{"formula": "gas-phase dissociative electron attachment e⁻ + Sn(vinyl)2 → Sn(vinyl) + C2H3⁻", "xc": "CCSD(T)//ωB97X-D3(BJ)", "remark": "not checked against measurements", "reaction threshold energy from thermochemistry at 0 K [eV]": 2.15}
{"formula": "the gas-phase dissociative ionization e⁻ + FeH(CO)4 → Fe(CO)4 + H⁺ + 2 e⁻", "xc": "PBE0-D3(BJ)//ωB97X-D3(BJ)", "remark": "not checked against measurements; a ground state's spin is unsure", "reaction threshold energy from thermochemistry at 0 K [eV]": 16.10}
{"formula": "reaction Hf(O)H2(g) + e⁻ → Hf(O)H(g) + H⁻(g)", "xc": "r²SCAN-D4//ωB97X-D3(BJ)", "remark": "not checked against measurements", "reaction threshold energy from thermochemistry at 0 K [eV]": 2.23}
{"formula": "the gas-phase ion-pair formation e⁻ + (SiH3)2O → SiH3⁻ + SiH3O⁺ (rearranged) + e⁻", "xc": "CCSD(T)//ωB97X-D3(BJ)", "remark": "not checked against measurements", "reaction threshold energy from thermochemistry at 0 K [eV]": 10.31}
{"formula": "dipolar dissociation (DD) channel e⁻ + BCl3(PH3) → Cl⁻ + [BCl2(PH3)]⁺ + e⁻ (gas phase)", "xc": "CCSD(T)//ωB97X-D3(BJ)", "remark": "not checked against measurements", "reaction threshold energy from thermochemistry at 0 K [eV]": 7.04}
{"formula": "the gas-phase dissociative electron attachment e⁻ + InMe2(OSiMe3) → InMe(OSiMe3)⁻ + CH3", "xc": "r²SCAN-D4//ωB97X-D3(BJ)", "remark": "not checked against measurements", "reaction threshold energy from thermochemistry at 0 K [eV]": 0.52}
{"formula": "gas-phase dissociative ionization e⁻ + SiF2(OiPr) → SiF(OiPr)⁺ + F + 2 e⁻", "xc": "ωB97M-V//ωB97X-D3(BJ)", "remark": "not checked against measurements", "reaction threshold energy from thermochemistry at 0 K [eV]": 13.56}
{"formula": "gas-phase dissociative ionization e⁻ + tBuCl → CH3CClCH3 + CH3⁺ + 2 e⁻", "case": "parent molecule: tert-butyl chloride", "xc": "ωB97M-V//ωB97X-D3(BJ)", "reaction threshold energy from thermochemistry at 0 K [eV]": 13.42}
{"formula": "reaction SiOFBr(g) + e⁻ → SiFBr(g) + O⁻(g)", "xc": "CCSD(T)//ωB97X-D3(BJ)", "remark": "not checked against measurements", "reaction threshold energy from thermochemistry at 0 K [eV]": 4.01}
{"formula": "reaction MoF4Cl2(g) + e⁻ → MoF3Cl2⁻(g) + F(g)", "xc": "B2GP-PLYP-D3(BJ)//ωB97X-D3(BJ)", "remark": "not checked against measurements", "reaction threshold energy from thermochemistry at 0 K [eV]": -0.23}
{"formula": "the gas-phase dissociative electron attachment e⁻ + Sn(SMe)4 → Sn(SMe)3 + SMe⁻", "xc": "ωB97M-V//ωB97X-D3(BJ)", "remark": "not checked against measurements", "reaction threshold energy from thermochemistry at 0 K [eV]": 1.02}
{"formula": "gas-phase ion-pair formation e⁻ + GaMe(SiMe3) → GaMe⁺ + SiMe3⁻ + e⁻", "xc": "r²SCAN-D4//ωB97X-D3(BJ)", "remark": "not checked against measurements", "reaction threshold energy from thermochemistry at 0 K [eV]": 8.34}
{"formula": "the gas-phase dissociative electron attachment e⁻ + Sn(OH) → Sn + OH⁻", "xc": "r²SCAN-D4//ωB97X-D3(BJ)", "remark": "not checked against measurements; an atom's spin-orbit lowering may be too small", "reaction threshold energy from thermochemistry at 0 K [eV]": 2.11}
{"formula": "Cl⁻/SiCl2(thf) DEA channel (gas phase, SiCl(thf) as the neutral fragment)", "case": "thf: tetrahydrofuran", "xc": "r²SCAN-D4//ωB97X-D3(BJ)", "remark": "not checked against measurements", "reaction threshold energy from thermochemistry at 0 K [eV]": 0.82}
{"formula": "dipolar dissociation (DD) channel e⁻ + AlH(SH) → H⁻ + [Al(SH)]⁺ + e⁻ (gas phase)", "xc": "r²SCAN-D4//ωB97X-D3(BJ)", "remark": "not checked against measurements", "reaction threshold energy from thermochemistry at 0 K [eV]": 9.68}
{"formula": "the gas-phase dissociative electron attachment e⁻ + SiMe2(OSiMe3) → SiMe2⁻ + OSiMe3", "xc": "CCSD(T)//ωB97X-D3(BJ)", "remark": "not checked against measurements", "reaction threshold energy from thermochemistry at 0 K [eV]": 4.16}
{"formula": "gas-phase dissociative electron attachment e⁻ + AlMe(OMe) → AlMe + OCH3⁻", "xc": "PBE0-D3(BJ)//ωB97X-D3(BJ)", "remark": "not checked against measurements", "reaction threshold energy from thermochemistry at 0 K [eV]": 1.94}
{"formula": "the gas-phase dissociative ionization e⁻ + WF5Cl → WF4Cl + F⁺ + 2 e⁻", "xc": "B2GP-PLYP-D3(BJ)//ωB97X-D3(BJ)", "remark": "not checked against measurements", "reaction threshold energy from thermochemistry at 0 K [eV]": 22.07}
{"formula": "gas-phase dissociative ionization e⁻ + furan → C4H3O (SMILES [c]1ccoc1) + H⁺ + 2 e⁻", "xc": "PBE0-D3(BJ)//ωB97X-D3(BJ)", "reaction threshold energy from thermochemistry at 0 K [eV]": 18.63}
{"formula": "gas-phase CO⁺ formation via e⁻ + MoCl(CO) → MoCl + CO⁺ + 2e⁻", "xc": "r²SCAN-D4//ωB97X-D3(BJ)", "remark": "not checked against measurements", "reaction threshold energy from thermochemistry at 0 K [eV]": 15.50}
{"formula": "gas-phase electron-impact dissociative ionization e + CF3NF2 → CF3⁺ + NF2 + 2e", "case": "parent molecule: pentafluoromethylamine", "xc": "r²SCAN-D4//ωB97X-D3(BJ)", "reaction threshold energy from thermochemistry at 0 K [eV]": 11.47}
{"formula": "dipolar dissociation (DD) channel e⁻ + BH(OH) → H⁻ + [B(OH)]⁺ + e⁻ (gas phase)", "xc": "PBE0-D3(BJ)//ωB97X-D3(BJ)", "remark": "not checked against measurements", "reaction threshold energy from thermochemistry at 0 K [eV]": 11.41}
{"formula": "gas-phase dissociative ionization e⁻ + GeCpCl3 → GeCl3 + Cp⁺ + 2 e⁻", "xc": "PBE0-D3(BJ)//ωB97X-D3(BJ)", "remark": "not checked against measurements", "reaction threshold energy from thermochemistry at 0 K [eV]": 10.72}
{"formula": "the gas-phase dissociative ionization e⁻ + PFCl2 → PFCl + Cl⁺ + 2 e⁻", "xc": "CCSD(T)//ωB97X-D3(BJ)", "remark": "not checked against measurements", "reaction threshold energy from thermochemistry at 0 K [eV]": 16.34}
{"formula": "the gas-phase dissociative electron attachment e⁻ + ZrMeCl → ZrCl + CH3⁻", "xc": "ωB97M-V//ωB97X-D3(BJ)", "remark": "not checked against measurements; a ground state's spin is unsure", "reaction threshold energy from thermochemistry at 0 K [eV]": 3.07}
{"formula": "dipolar dissociation (DD) channel e⁻ + NbI3 → I⁻ + [NbI2]⁺ + e⁻ (gas phase)", "xc": "ωB97M-V//ωB97X-D3(BJ)", "remark": "not checked against measurements", "reaction threshold energy from thermochemistry at 0 K [eV]": 7.64}
{"formula": "the gas-phase dissociative ionization e⁻ + MoHCl2 → MoCl2⁺ + H + 2 e⁻", "xc": "CCSD(T)//ωB97X-D3(BJ)", "remark": "not checked against measurements", "reaction threshold energy from thermochemistry at 0 K [eV]": 11.08}
{"formula": "the gas-phase ion-pair formation e⁻ + CH2NH2 → NH2CH⁺ + H⁻ + e⁻", "case": "parent molecule: aminomethyl radical", "xc": "r²SCAN-D4//ωB97X-D3(BJ)", "remark": "not checked against measurements", "reaction threshold energy from thermochemistry at 0 K [eV]": 10.60}
{"formula": "reaction TeF4(g) + e⁻ → TeF3⁻(g) + F(g)", "xc": "ωB97M-V//ωB97X-D3(BJ)", "remark": "not checked against measurements", "reaction threshold energy from thermochemistry at 0 K [eV]": 1.30}
{"formula": "the gas-phase dissociative electron attachment e⁻ + AlBr3(C2H4) → AlBr2(C2H4) + Br⁻", "xc": "CCSD(T)//ωB97X-D3(BJ)", "remark": "not checked against measurements", "reaction threshold energy from thermochemistry at 0 K [eV]": 0.46}
{"formula": "the gas-phase dissociative ionization e⁻ + SeHMe → SeMe + H⁺ + 2 e⁻", "xc": "PBE0-D3(BJ)//ωB97X-D3(BJ)", "remark": "not checked against measurements", "reaction threshold energy from thermochemistry at 0 K [eV]": 16.72}
{"formula": "gas-phase electron-impact dissociative ionization e + CrO2Cl → CrO2⁺ + Cl + 2e", "xc": "r²SCAN-D4//ωB97X-D3(BJ)", "remark": "not checked against measurements; the double hybrid and the other functionals disagree", "reaction threshold energy from thermochemistry at 0 K [eV]": 13.58}